Computed values

formula & space group & system & method & result \\
\hline
ordered PbSe0.75Te0.25(110) surface & P4/mmm & 15.5 Å thick & vdW-DF3-opt2 & computed E_gap 0.5 eV \\
CoPtNiSi3 & R3m & - & r2SCAN+rVV10 & volume 13 Å^3/atom \\
LaScAl2 & P4/mmm & Zn substituting for Al, 5% Zn & r2SCAN meta-GGA & near-Fermi-level density of states (DOS, window half-width ≈ 0.4 eV) 0.572 states/eV per atom \\
ordered Hg0.25Cd0.75S & Amm2 & - & PET-MAD-S 1.6+D3(BJ) (machine-learned potential) & B0 61 GPa \\